DFT results

SnAg₂Se₂Te(010) (Cmc2₁, #36), 3.8 Å thin film; DFT (PBEsol); ionization potential: 5.0 eV
BaB6 (Pm-3m), (311) surface, 3.8 Å film; HSE06 hybrid DFT; ionization potential: 3.4 eV
2H-GaS, rhodium dopant on a sulfur site, sublattice concentration 1/16; DFT-LDA; theoretical largest spacing between adjacent energy levels near the Fermi level: 0.774 eV; theoretical HOMO-LUMO energy gap ΔEHL: 0.000 eV [lab value: undoped GaS (P63/mmc): band gap 2.4 eV (approximate)]
LN-type SnZnO₃, rhenium dopant on a tin site, sublattice concentration 1/8; r2SCAN meta-GGA (remark: doubtful); substitution energy E_sub: 1.5 eV
Al₁₂Cr (Im3̄, #204); WC; theoretical energy gap: 0.0 eV
BiRhSe(001) (P2₁3, #198), 9.4 Å thin film; vdW-DF-cx; work function φ: 4.6 eV
SrSeO₄(001) (I4₁/a, #88), 9.1 Å thin film; HSE06 hybrid DFT; ionization potential: 8.5 eV
ordered Ga₀.₈₇₅Al₀.₁₂₅Sb (R3m, #160), neutral antimony vacancy (site 5 of 8), periodic cell with 48 atoms; HSE06 hybrid DFT; theoretical HOMO-LUMO energy gap ΔEHL: 0.000 eV